Simulation summary

compound & symmetry & system & theory & remark & result & lab value \\
\hline
lead lutetium oxide Pb$_2$Lu$_2$O$_5$ & P4/mmm, #123 & - & HSE06 & - & computed minimum direct energy gap 1.345 eV; hole effective mass (harmonic mean over directions) 0.682 m_0 & - \\
Rh$_8$Fe intermetallic & I4/mmm, #139 & - & WC & - & computed energy gap 0.00 eV & - \\
Pd$_2$CuSn intermetallic & P4/mmm, #123 & - & HSE06 & - & computed energy gap 0.00 eV & - \\
magnesium vanadium oxide MgV$_2$O$_5$ & Cmcm, #63 & uniaxial strain ε = +1.2% along [001] & r2SCAN & - & mean atomic volume 12.7 Å³ per atom & - \\
gamma-GeTe & Pnma & at 4 GPa & LAK & doubtful & n(589 nm) 3.078; Im(ñ) at 589 nm 6.518 & GeTe (R3m) at ambient pressure: refractive index 6 \\
Cu$_3$AuSn$_6$ intermetallic & R$\bar{3}$m, #166 & uniaxial strain ε = -3% along [0001] & HISS & - & mean atomic volume 21.3 Å³ per atom & - \\
Mn$_2$HgGa intermetallic & P4/mmm, #123 & - & PET-OMat-S (machine-learned potential) & - & shear modulus (VRH average) 41.74 GPa; polycrystalline Young's modulus (Hill) 105.6 GPa; C$_{11}$ 114.4 GPa; C$_{12}$ 48.95 GPa; C$_{13}$ 56.79 GPa; C$_{33}$ 121.4 GPa & - \\
C$_4$H$_7$I$_2$NS$_2$ & Cc, #9 & under an applied pressure of 10 GPa & LDA & - & hole effective mass (harmonic mean over directions) 1.458 m_0 & - \\
C$_3$BrN & P2$_1$/m, #11 & - & r²SCAN+D3(BJ) & - & electron effective mass m* 0.99 m_0 & - \\
silver scandium aluminum selenide AgSc$_4$AlSe$_8$ & P$\bar{4}$2m, #111 & - & PBEsol & - & formation energy -1.12 eV/atom & - \\
SrCu$_3$Ge$_4$O$_{12}$ & Im$\bar{3}$, #204 & -1% (001) biaxial strain & HSE06 & - & maximum local spin moment 0.737 μ_B; strain energy per atom 3.036 meV per atom; mean in-plane normal stress in the tension-positive convention -4.853 GPa & - \\
B2 HfRu & - & - & r2SCAN & - & electronic DOS in a window of about ±0.2 eV centered on the Fermi energy 0.182 states/eV per atom; average v$_F$ 7.856 10⁵ m/s & - \\
MnPt$_2$Co$_3$ intermetallic & C2/m, #12 & - & HSE06 & doubtful: the cell isn't fully relaxed & electronic DOS in a window of about ±0.2 eV centered on the Fermi energy 0.338 states/eV per atom; spin polarisation near the Fermi level -43.14 %; maximum local spin moment 4.182 μ_B & - \\
La3AgO6 & P2/m & - & evGW0@r²SCAN & - & computed minimum direct energy gap 3.013 eV & - \\
BiSbTe$_2$O$_7$ & C2, #5 & - & HSE06 & - & mean atomic volume 17.3 Å³ per atom & - \\
sodium barium zinc antimonide NaBaZnSb & F$\bar{4}$3m, #216 & at the lattice parameters of NaBaHgSb & PET-OMat-S+D3(BJ) (machine-learned potential) & - & bulk elastic modulus 24 GPa & - \\
cesium lithium molybdenum oxide Cs$_2$Li$_4$MoO$_6$ & P$\bar{3}$m1, #164 & - & PET-OMat-S (machine-learned potential) & without LO-TO splitting & top zone-centre optical mode 698 1/cm & - \\
titanium vanadium oxide TiVO$_4$ & I$\bar{4}$m2, #119 & +0.75% (001) biaxial strain & PET-OMat-S (machine-learned potential) & - & strain energy per atom 1.105 meV per atom; mean in-plane normal stress in the tension-positive convention 2.018 GPa & - \\
Au$_5$In intermetallic & R32, #155 & - & HSE06 & - & formation energy -0.10 eV/atom & - \\
Ti2TaSn & P42/mmc & -1% biaxial strain in the (001) plane & SevenNet-l3i5 (machine-learned potential) & - & strain energy per atom 2.632 meV per atom; mean in-plane normal stress in the tension-positive convention -2.293 GPa & - \\
lanthanum vanadium nickel oxide La$_2$VNiO$_6$ & R$\bar{3}$, #148 & - & PBEsol & not the ground state & electronic DOS in a window of about ±0.2 eV centered on the Fermi energy 0.569 states/eV per atom; spin polarisation near the Fermi level 41.10 %; maximum local spin moment 1.354 μ_B & - \\
W$_8$Pt intermetallic & I4/mmm, #139 & - & SCAN+rVV10 & doubtful: it includes the strain energy of another functional's geometry & formation energy 0.09 eV/atom & - \\
barium bismuth iodide Ba$_2$BiI & P4/mmm, #123 & - & PBEsol & - & elastic-constant Debye temperature T$_D$ 142.7 K & - \\
ZnPb$_4$S$_4$Se & P1, #1 & - & HSE06 & - & computed energy gap 1.55 eV & - \\